Crystal, System, Method, Remark, Lower limit of log10 of the uptake-rate ratio Ru(0001)/Ta2O5 at 150 °C, "Upper limit of the common logarithm of the uptake rate on Ru(0001) divided by that on Ta2O5, 150 °C"
bare Ru(0001) versus amorphous Ta2O5 with 4.7 OH per nm², "initial uptake of bis(ethylcyclopentadienyl)ruthenium after the inhibitor aniline (100 Pa; a full layer wherever it stays), precursor at 10 Pa", transition-state theory on optB88-vdW//r²SCAN+rVV10 (no better than guessing on published processes), "r2SCAN+rVV10 missed its lab check on sticking probabilities; first steps on ideal surfaces, not a film's selectivity; one patch of a glass that a learned potential made; the limits are for a further step that takes 1 s or no time; the slab has a lower form; this approach missed its lab check on selectivity; uptake on Ru(0001) may be too high; uptake on Ta2O5 is rough", 0.0, 6.9